Calculated properties

compound  symmetry  system  method  remark  result  measured
Hf2Zr3Se4Te6  Cm  sheet, 1 layer  vdW-DF3-opt2  -  density of states within about 0.2 eV of the Fermi energy 0.208 states/eV per atom  -
Ca2RhAl3  R-3m  neutral Rh-on-Al antisite, 24-atom cell, from the pure elements  BLYP  doubtful: it includes the strain energy of another functional's geometry  formation enthalpy -0.90 eV  -
SrAg₂BiF₈  No. 2  Agᵢ⁰ center, calculated in a cell of 36 atoms  HISS  doubtful: the average over energy may be far from the value at the Fermi level itself, and can even change the other way  density of states within about 0.4 eV of the Fermi energy 0.356 states/eV per atom  -
Ru₂NiB₂  No. 127  Al(Ni) center, 1 in every 8 substituted  HSE06  -  density of states within about 0.4 eV of the Fermi energy 0.405 states/eV per atom  -
Sc₅TeSe₅  No. 2  Cl(Se) center (site 3 of 3), 1 in every 15 substituted  HSE06  -  density of states within about 0.4 eV of the Fermi energy 0.369 states/eV per atom  -
Zn₂SeTe  No. 121  -  r2SCAN  -  electron band mass 0.12 m0  -
α-cristobalite SiO₂(001) surface  -  7.0 Å thick  SCAN  doubtful: it includes the strain energy of another functional's geometry  surface energy per unit area 2.18 J m⁻²  SiO2 (phase not stated): mean surface energy = 0.307 J/m² (silica)
Zr₅SnGe₂  No. 69  Sb(Ge) center, 1 in every 8 substituted  OFR2  -  density of states within about 0.4 eV of the Fermi energy 0.944 states/eV per atom  -
BaRuCoO₅  No. 15  -  WC  doubtful  magnetization M 0.22 μ_B/atom  -
Fe₄IrCoSi₂  No. 115  V(Ir)⁰ center, relative to the pure elements, supercell of 32 atoms  r2SCAN  -  formation enthalpy 2.07 eV  -
Pb4SSe3  Pmm2  neutral Cu interstitial, 32-atom cell  r2SCAN+rVV10  -  greatest distance moved by any host atom 0.297 Å  -
RbBe2F5  C2  -  HISS  -  calculated width of the largest electronic gap close to E_F 10.46 eV; calculated HOMO-LUMO energy gap ΔE_HL 10.46 eV  -